- ZnCu<sub>2</sub>GeS<sub>2</sub>Te<sub>2</sub> in C2: SevenNet-l3i5 (machine-learned potential) formation energy -0.30 eV per atom